First-principles data

According to RPBE, KTaO3 (Pm-3m) (cubic perovskite structure, in tension along [110], other stresses relaxed) (remark: past the first instability in r2SCAN) has a true tensile stress (at 1% tensile strain) of 2.64 GPa, a true tensile stress (at 2.5% tensile strain) of 6.51 GPa, a true tensile stress (at 5% tensile strain) of 12.7 GPa, a true tensile stress (at 7.5% tensile strain) of 18.4 GPa, a true tensile stress (at 10% tensile strain) of 23.8 GPa and a true tensile stress (at 12.5% tensile strain) of 28.8 GPa.

At the rev-vdW-DF2 level, the band of the Ir-H stretch of IrH bonded to 9 Ir (one mode per cell) at the reacting site before the step Br* + H* → HBr (earlier: HBr dissociates at a bond to H) on adsorbate-free Ir(111) (cell covering 1.0 square nanometres) (remark: such values missed their lab check in r2SCAN+rVV10) shows a harmonic wavenumber of 2126 cm-1.